rev-vdW-DF2 run on WRuCoNi (Pmmm), (001) biaxial strain, ε_∥ = +3%, ε_⊥ = 0 finished: net magnetic moment = 0.18 μB/atom
r²SCAN run on ZrGe₅Ta₂C₂ (I4/mmm) finished: volume = 15.8 Å³/atom
HSE run on Zr₂CuSn (P4/mmm) finished: calculated band gap = 0.00 eV
GGA-PBEsol run on ordered In₀.₅Al₀.₅BP₂ (Pmm2) (remark: without LO-TO splitting) finished: highest zone-center phonon frequency = 652 cm-1
LDA run on ordered Sr₀.₅Ca₀.₅PdO₃ (Amm2) finished: mean electron effective mass = 1.07 m_e
vdW-DF-cx run on HfS (P63/mmc), on the lattice of TiS finished: density of states within about 0.2 eV of the Fermi level = 0.364 states/eV per atom, mean Fermi velocity = 4.750 10⁵ m/s
HSE run on Ti₂SnC (R3m) (remark: without LO-TO splitting) finished: highest zone-center phonon frequency = 627 cm-1
r²SCAN run on ordered Ti₀.₅Zr₁.₅Ga (Fmm2) finished: density = 6.587 g/cm³, mean distance to the nearest neighbour = 2.764 Å, lattice constant a = 5.371 Å, lattice constant b = 9.140 Å, lattice constant c = 9.469 Å, mean distance from the Ti site to its 15 nearest neighbours = 3.208 Å
r²SCAN+rVV10 run on Pt (Fm-3m), +3% uniaxial strain along [111], other dimensions held finished: density of states within about 0.2 eV of the Fermi level = 1.777 states/eV per atom, mean Fermi velocity = 4.204 10⁵ m/s, Drude plasma energy (mean over directions) = 8.761 eV, Drude plasma energy (in the basal plane) = 8.986 eV, Drude plasma energy (along c) = 8.293 eV, resistivity times mean free path, ρλ (mean over directions) = 3.701 10⁻¹⁶ Ω m²; vs experimental value: unstrained Pt (Fm-3m): plasma energy 5.1 eV, plasma energy 6.6 eV (300 K, infrared Drude fit); unstrained Pt (fcc, Fm-3m): plasma energy 5.15 eV (optical)
rSCAN run on ordered GaP₀.₂₅As₀.₂₅Sb₀.₅ (Pmm2), +1.5% [010] uniaxial strain, lateral dimensions fixed finished: calculated smallest direct gap = 0.203 eV
BLYP run on MoAl (P4/nmm) finished: calculated band gap = 0.00 eV
PBEsol on HSE06 bands+SOC run on delafossite AgInO₂ finished: hole mobility at 300 K (in the basal plane) = 17.78 cm²/(V s), hole mobility at 300 K (along c) = 14.16 cm²/(V s), hole mobility at 300 K (in the strained plane, on average) = 15.97 cm²/(V s), hole mobility at 300 K (normal to the strained plane) = 17.78 cm²/(V s)